{"formula": "θ-Al2O3", "sg": "C2/m", "case": "F on O's site next to interstitial H, charge -1, spin 1/2, on the O site with 3 Al at a mean 1.83 Å, about C1 symmetry, nucleus: Al with 3 O at 1.76 to 1.80 Å and 1 F at 1.93 Å, with the most spin", "xc": "HSE", "remark": "this charge is never the stable one", "²⁷Al quadrupolar coupling constant [MHz]": 11.9, "EFG asymmetry parameter η": 0.36, "spin density integrated over the atom's Voronoi cell [electrons]": 0.332, "integrated s spin density inside the atomic PAW sphere [electrons]": 0.071, "PAW-sphere p spin population of the atom [electrons]": 0.067, "d-projected spin magnetization within the atom's PAW sphere [electrons]": 0.018}
{"formula": "wurtzite AlN", "case": "Na_Al, charge -1, spin 1/2, about Cs symmetry, nucleus: Al with 4 N at 1.88 to 1.90 Å, 4.57 Å from the atom with the most spin, mean of 2 alike", "xc": "DD-PBE0 on HSE06 geometries", "²⁷Al quadrupolar coupling constant [MHz]": -2.32, "spin density integrated over the atom's Voronoi cell [electrons]": 0.004}